First-principles data

formula & space group & system & method & remark & result \\
\hline
AsH3 adsorbed on 4H-SiC(0001) with monolayer OH termination of the top Si atoms & - & coverage 1.02 × 10¹⁴ cm⁻², molecular state & RPBE-D3//r2SCAN+rVV10 & not checked against measurements; an idealized termination & adsorbate binding energy Eb (more negative = stronger binding) -0.20 eV \\
2H-molybdenum disulphide & P63/mmc, hexagonal & substitutional Sr on the Mo site & r2SCAN+rVV10 & - & Q_Bader(Sr), q = 0 1.30 e; Q_Bader(Sr), q = -1 1.28 e; Q_Bader(Sr), q = -2 1.26 e \\
CH2CN adsorbate on IrSi(011) with Si termination, indexed with axes b < a < c & - & - & optB88-vdW//rev-vdW-DF2 & the same calculation in rev-vdW-DF2 missed its lab check & ΔEf (vs. CH4(g), NH3(g), H2(g)) 2.51 eV \\
gaseous [V(nPr)4]2 & - & - & r2SCAN-D4//PBE0-D3(BJ) & a ground state's spin is unsure & singlet–triplet splitting, ET − ES 0.0 kJ mol⁻¹ \\
Ca-substituted polar orthorhombic ZrO2 with Ca on 3.12% of cation sites and 1.56% of the O sites vacant to compensate it & - & stress-free cell, one SQS of composition Zr31CaO63, uniform +P to -P reversal, polar ↔ spacer layers & DFT-LDA & the same calculation in r2SCAN+rVV10 missed its lab check; real films switch at far lower fields & Ec (intrinsic, max. path slope, forward) 9.6 MV/cm; Ec (intrinsic, max. path slope, backward) 6.8 MV/cm \\
hexagonal lanthana & - & interstitial H atom paired with an interstitial H atom, charge -1, spin 1/2, about C2 symmetry, nucleus: O with 4 La at 2.35 to 2.47 Å and 1 H at 2.46 Å, 2.46 Å from the atom with the most spin, mean of 2 alike & HSE & this charge is never the stable one & l = 1 component of the spin population in the atom's PAW sphere 0.051 electrons \\
gas-phase electron-impact dissociative ionization ClF4 + e⁻ → F⁺ + ClF3 + 2e⁻ & - & - & ωB97M-V//ωB97X-D3(BJ) & not checked against measurements & 0 K thermochemical threshold energy 17.95 eV \\
gas-phase dissociative ionization e⁻ + TiCp2Me → TiCp2 + CH3⁺ + 2 e⁻ & - & - & B2GP-PLYP-D3(BJ)//ωB97X-D3(BJ) & not checked against measurements & 0 K thermochemical threshold energy 11.94 eV \\